Computed values

aluminum nitride (AlN), Ir substituting for Al (IrAl), charge +1, spin 1/2, about C1 symmetry, nucleus: Al with 4 N at 1.87 to 1.92 Å, 3.17 Å from the atom with the most spin / PBEsol on HSE06 geometries / ²⁷Al quadrupolar coupling constant 3.58 MHz / integrated spin magnetization in the atom's Voronoi volume 0.010 electrons
corundum (aluminum oxide), Si–C defect pair (SiAl–CAl), charge -1, spin 1/2, about C1 symmetry, nucleus: Al with 6 O at 1.83 to 2.10 Å, 3.13 Å from the atom with the most spin / PBEsol on HSE06 geometries / ²⁷Al quadrupolar coupling constant 4.83 MHz / integrated spin magnetization in the atom's Voronoi volume 0.006 electrons